Calculated properties

At the PET-OMat-S (machine-learned potential) level, AlAg<sub>3</sub>S<sub>4</sub> (space group Pmm2) shows a ΔE relative to the I-42m configuration of 9.191 meV atom⁻¹.
At the WC level, SnScBr<sub>5</sub> (space group Immm) shows a harmonic mean of the directional hole effective masses of 0.561 m_0.